Simulation summary

## non-crystalline HfO2 with 6.7 surface OH groups per square nanometer, reaction iPrOH → OiPr* + H* (by O-H scission; iPrOH = isopropanol), 1.19 nm² supercell
optB88-vdW//r2SCAN+rVV10 results
remark: r2SCAN+rVV10 missed its lab check on barriers; one patch of a glass that a learned potential made
E_a from the adsorbed state: 0.57 eV
TS energy relative to separated reactants: -0.68 eV

## Br⁻ formation from gaseous IrO2Br2 by electron-induced ion-pair dissociation, leaving IrO2Br⁺
r2SCAN-D4//ωB97X-D3(BJ) results
remark: not checked against measurements
thermodynamic threshold (T = 0 K): 7.79 eV

## the gas-phase reaction Ti(nBu)Cl3 → TiCl3 + nBu
a collision-limit estimate on r2SCAN-D4//PBE0-D3(BJ) results
remark: not checked against measurements
log10 of an upper bound on the high-pressure rate constant in s⁻¹ at 200 °C: -4.0
log10 of an upper bound on the high-pressure rate constant in s⁻¹ at 300 °C: 0.1
log10 of an upper bound on the high-pressure rate constant in s⁻¹ at 400 °C: 3.0

## the gas-phase dissociative electron attachment e⁻ + Hf(NMe2)2(OiPr) → Hf(NMe2)2⁻ + OiPr
PBE0-D3(BJ)//ωB97X-D3(BJ) results
remark: not checked against measurements
thermodynamic threshold (T = 0 K): 4.92 eV

## non-crystalline SiO2 with 4.1 surface OH groups per square nanometer, reaction O-H* + Zr(NMe2)4 → O-Zr(NMe2)3* + HNMe2 (Zr(NMe2)4 = tetrakis(dimethylamido)zirconium) at a full inhibitor layer of (dimethylamino)trimethylsilane (bound by SiMe3(NMe2) + H* → SiC3H9* + C2H7N; 2.8 per nm²), less one molecule per cell,, surface cell area 1.45 nm², p = 10 Pa
transition-state theory on HSE06-D3(BJ)//r2SCAN+rVV10 results
remark: not checked against measurements; from a constrained structure, not a true saddle; one patch of a glass that a learned potential made; the slab has a lower form; with estimated vibrations
log10 of the net turnover frequency in s⁻¹ at 150 °C, neglecting competing reactions: -0.3
log10 of the net turnover frequency in s⁻¹ at 250 °C, neglecting competing reactions: -1.3
log10 of the net turnover frequency in s⁻¹ at 350 °C, neglecting competing reactions: -1.9

## ZrO2 with the monoclinic P21/c structure and dual cation substitution by La (6.25%) and Mo (3.12%), 0 GPa, Zr29La2MoO64 quasirandom supercell, single configuration
hybrid DFT (HSE06) results
remark: not checked against measurements
smallest of the three pseudocubic lattice parameters: 5.189 Å
intermediate edge length of the pseudocubic cell: 5.200 Å
length of the longest pseudocubic cell edge: 5.397 Å

## pristine anatase TiO2(101), ordered monolayer of the thiol C18H38S (R-SH → RS* + H*, R = octadecyl, H* on a surface anion)
rev-vdW-DF2 results
remark: not checked against measurements; a small difference, which magnifies errors; at one density or more, protons moved, so the layer isn't quite the equation's product
ΔE per added molecule (2.58 → 3.45 molecules/nm², ΔE < 0 favorable): -2.1 eV

## a-InGaZnO4 (cooling rate 270 K/ps), O atom (bonded to 3 Ga at 1.85 to 1.92 Å), quenched, defect-free, sample ID 2
LAK on r2SCAN geometries results
remark: such values missed their lab check; a learned potential made the glass
nuclear quadrupole coupling constant C_Q of ¹⁷O: 5.33 MHz

## a-Si3N4 with 4.3 NH2/nm² and 4.3 NH/nm², full inhibitor layer of HCOOH (bound by HCOOH + NH2* → CHO2* + NH3), grafting density 4.3 molecules/nm², 1.16 nm² simulation cell
optB88-vdW//r2SCAN+rVV10 results
remark: r2SCAN+rVV10 missed its lab check on layers' densities and losses; one patch of a glass that a learned potential made; the slab has a lower form
average reaction energy per molecule: -0.50 eV
reaction energy for re-adsorption of the most weakly bound molecule: -0.40 eV

## 3-atom Ru nanocluster on the clean (10-10) face of wurtzite-type ZnO, without surface reaction
DFT-PBEsol results
remark: the same calculation in r2SCAN+rVV10 missed its lab check; the flat form isn't level
energy of the heaped or upright form less the flat-lying form: 0.77 eV

## zircon-type ZrSiO4, iridium dopant on a zirconium site
r2SCAN with HSE06 band edges results
remark: a further charge may be stable
q_max (stable charge states): 2 e
lowest thermodynamically stable charge state: -3 e

## clean W(110) surface, Ru atom (bonded to 4 W of the surface) of reacted RuO4 (split into Ru (on W) and 4 × O (on W)), surface coverage 0.88 nm⁻²
r2SCAN on r2SCAN+rVV10 geometries results
remark: other products may be lower
ground-state QTAIM charge of Ru: -0.47 e
Bader charge on Ru in the core-hole state, including the charge of the hole: -0.57 e
adsorbate's uptake of Bader electrons in response to core ionisation (overstates the charge transfer): 1.10